Simulation summary

- the third transition state in the aqueous cleavage of the In-O bond of In(OH)2(H2O)-OIn(OH)2(H2O) (a cluster model of In2O3) by two HF, 3 further explicit waters, etchant at 1 mol/L, its parts already together, a path on which the metal first binds the new group; at this point: In-O breaks: ωB97M-V/SMD//B3LYP-D4 In-O Wiberg bond order (bond to the leaving group) 0.05, intrinsic atomic orbital charge on the central In 1.66 e, intrinsic atomic orbital charge on the leaving O -0.92 e
- the first transition state in the aqueous cleavage of the In-O bond of In(OH)2(H2O)-OSi(OH)3 (a cluster model of a silicate of In) by H3PO4, 3 further explicit waters, etchant at 1 mol/L, a path on which the metal first binds the new group; at this point: In-O forms: ωB97M-V/SMD//B3LYP-D4 In-O Wiberg bond order (bond to the leaving group) 0.47, intrinsic atomic orbital charge on the central In 1.56 e, intrinsic atomic orbital charge on the leaving O -1.04 e, In-O Wiberg bond order (forming bond) 0.15